According to ωB97X-D3(BJ), MoO2(CH3)Br + Al(CH3)3 → MoO2(CH3)2 + Al(CH3)2Br (gas-phase ligand exchange) has a r(Mo–Br) of the reacting bond in the first reactant of 2.40 angstrom, a Mayer bond order of the reacting Mo-Br bond in the first reactant of 1.00, a Hirshfeld charge of Mo in the first reactant of 0.86 e, a bond distance d(Al–C) (reactant 2, reacting bond) of 1.96 angstrom, a Mayer bond order of the reacting Al-C bond in the second reactant of 1.05 and a Hirshfeld charge on Al in the second reactant of 0.59 e.
According to ωB97X-V, a gas-phase ligand-exchange intermediate (reactants MoBr4 + Al(CH3)3, products Mo(CH3)Br3 + Al(CH3)2Br) (on the triplet surface, with both reactant-side and product-side bonds) has a molybdenum–bromine distance for the bond that the reaction cleaves of 2.79 angstrom, a Mayer bond index of the Mo-Br bond that the reaction cleaves of 0.53, an aluminum–carbon distance for the bond that the reaction cleaves of 2.11 angstrom, a Mayer bond index of the Al-C bond that the reaction cleaves of 0.53, a Mo-C internuclear distance for the bond formed in going from reactants to products of 2.28 angstrom and a Mayer bond order for the molybdenum–carbon bond established in the course of the reaction of 0.70.